Simulation summary

formula; space group; method; result
Cu2Ta2Se5; Cmcm; r2SCAN+rVV10; "ρ 8.11 g/cm³; energy above the convex hull of competing phases 145 meV/atom; cohesive energy (E_coh) 4.85 eV per atom; total density of states (TDOS) at EF 0.47 per eV per atom"
BaGeO2; R-3m; r2SCAN; "ρ 4.69 g/cm³; energy above the convex hull of competing phases 301 meV/atom; cohesive energy (E_coh) 4.98 eV per atom"
Y2Co3; Cmce; r2SCAN; "ρ 6.56 g/cm³; cohesive energy (E_coh) 4.60 eV per atom; total density of states (TDOS) at EF 0.577 per eV per atom"
Sc3CrC2N2; P63/mmc; r2SCAN; "ρ 4.54 g/cm³; energy above the convex hull of competing phases 4 meV/atom; cohesive energy (E_coh) 6.33 eV per atom; total density of states (TDOS) at EF 0.29 per eV per atom"
Ba3In2F12; P4/mbm; r2SCAN; "ρ 5.61 g/cm³; energy above the convex hull of competing phases -39 meV/atom; cohesive energy (E_coh) 4.87 eV per atom"
Nb4P3N; P63/mmc; r2SCAN+rVV10; "ρ 6.82 g/cm³; energy above the convex hull of competing phases 89 meV/atom; cohesive energy (E_coh) 6.42 eV per atom; total density of states (TDOS) at EF 0.26 per eV per atom"
Hf5TaAs3; Pnnm; r2SCAN; "ρ 12.55 g/cm³; cohesive energy (E_coh) 6.23 eV per atom; total density of states (TDOS) at EF 0.479 per eV per atom"
W2CrCu3; P63/mmc; r2SCAN; "ρ 13.06 g/cm³; energy above the convex hull of competing phases 324 meV/atom; cohesive energy (E_coh) 4.86 eV per atom; total density of states (TDOS) at EF 0.58 per eV per atom"